{"compound": "NaAlH4", "space_group": "Cmcm", "method": "MS1", "ΔEf [eV atom⁻¹]": -0.2, "experiment": "NaAlH4 (I41/a): formation enthalpy -115.5 kJ/mol (298 K)"}
{"compound": "ScIrSi", "space_group": "P6̄2m, No. 189", "method": "GGA-PBEsol", "ΔEf [eV atom⁻¹]": -1.1}
{"compound": "NbWMo", "space_group": "P3m1, No. 156", "method": "RPA@r2SCAN", "ΔEf [eV atom⁻¹]": -0.1}
{"compound": "Cd₂MnSe₃", "space_group": "P6₃mc, No. 186", "method": "DFT-LDA", "remark": "not the ground state; doubtful: it includes the strain energy of another functional's geometry", "ΔEf [eV atom⁻¹]": -0.3}
{"compound": "SrCd2F6", "space_group": "P-31m", "method": "r2SCAN+D3(BJ)", "ΔEf [eV atom⁻¹]": -3.0}
{"compound": "LaPdCu2", "space_group": "R3m", "method": "BLYP", "ΔEf [eV atom⁻¹]": -0.5}
{"compound": "AgIn₂SbTe₂", "space_group": "I4̄m2, No. 119", "method": "rVV10", "ΔEf [eV atom⁻¹]": -0.2}
{"compound": "ordered Sr₀.₅Ca₀.₅AgP", "space_group": "P3̄m1, No. 164", "method": "PET-MAD-S 1.6 (machine-learned potential)", "ΔEf [eV atom⁻¹]": -0.9}
{"compound": "Y2InGe", "space_group": "Amm2", "method": "r2SCAN+SOC", "ΔEf [eV atom⁻¹]": -0.8}
{"compound": "Ni₅Al₂", "space_group": "R3̄m, No. 166", "method": "HSE06 hybrid DFT", "ΔEf [eV atom⁻¹]": -0.4}
{"compound": "LiAgO", "space_group": "F4̄3m, No. 216", "method": "rSCAN", "ΔEf [eV atom⁻¹]": -0.7}
{"compound": "TiMo₂CN₂", "space_group": "P3m1, No. 156", "method": "r2SCAN+rVV10", "ΔEf [eV atom⁻¹]": -0.8}
{"compound": "HfSTe", "space_group": "C2/m, No. 12", "method": "DFT-LDA", "ΔEf [eV atom⁻¹]": -1.3}
{"compound": "AgInGa₄Te₄Se₄", "space_group": "P4̄2m, No. 111", "method": "DFT-LDA", "ΔEf [eV atom⁻¹]": -0.3}
{"compound": "PtSnTe₃S", "space_group": "P3m1, No. 156", "method": "HSE06+D3(BJ)", "ΔEf [eV atom⁻¹]": -0.4}
{"compound": "Hf₂ZrPt", "space_group": "P4/mmm, No. 123", "method": "r2SCAN meta-GGA", "ΔEf [eV atom⁻¹]": -0.6}
{"compound": "TiPt₂O₆", "space_group": "P3̄1m, No. 162", "method": "SCAN", "ΔEf [eV atom⁻¹]": -1.6}
{"compound": "LaAg₅", "space_group": "F4̄3m, No. 216", "method": "GGA-PBEsol", "ΔEf [eV atom⁻¹]": -0.2}
{"compound": "CaInGeH", "space_group": "P3m1, No. 156", "method": "SevenNet-0 (machine-learned potential)", "ΔEf [eV atom⁻¹]": -0.3}
{"compound": "Y₂ScN₂", "space_group": "Cm, No. 8", "method": "r2SCAN+rVV10", "ΔEf [eV atom⁻¹]": -1.6}
{"compound": "ZrVSe₃Te", "space_group": "P3m1, No. 156", "method": "r2SCAN+rVV10", "ΔEf [eV atom⁻¹]": -1.1}
{"compound": "V₃Pd₂", "space_group": "I4/mmm, No. 139", "method": "PET-OMat-S (machine-learned potential)", "ΔEf [eV atom⁻¹]": -0.2}
{"compound": "Ba₂V₂O₇", "space_group": "C2/m, No. 12", "method": "GGA-PBEsol", "ΔEf [eV atom⁻¹]": -2.8}
{"compound": "La₄Sn₃PbO₄", "space_group": "I4mm, No. 107", "method": "r2SCAN meta-GGA", "ΔEf [eV atom⁻¹]": -2.4}
{"compound": "AgCa₂GaTe₄", "space_group": "I4̄2m, No. 121", "method": "MACE-MPA-0 (machine-learned potential)", "ΔEf [eV atom⁻¹]": -0.8}
{"compound": "Cs₅H₄F", "space_group": "C2/m, No. 12", "method": "HSE06 hybrid DFT", "ΔEf [eV atom⁻¹]": -0.7}
{"compound": "HfZrN2", "space_group": "P4/mmm", "method": "DFT-LDA", "ΔEf [eV atom⁻¹]": -2.2}
{"compound": "KAlC₂O₆", "space_group": "R3̄, No. 148", "method": "RPA@r2SCAN", "ΔEf [eV atom⁻¹]": -2.1}
{"compound": "CuHgInTe₃", "space_group": "Cm, No. 8", "method": "r2SCAN meta-GGA", "ΔEf [eV atom⁻¹]": -0.3}
{"compound": "RuAl₂", "space_group": "I4/mmm, No. 139", "method": "MACE-MPA-0 (machine-learned potential)", "ΔEf [eV atom⁻¹]": -0.7}
{"compound": "Pb2HgSnSe4", "space_group": "P2/m", "method": "optPBE-vdW", "ΔEf [eV atom⁻¹]": -0.4}
{"compound": "CuAgGe₄P₆", "space_group": "Cm, No. 8", "method": "r2SCAN+D3(BJ)", "ΔEf [eV atom⁻¹]": -0.1}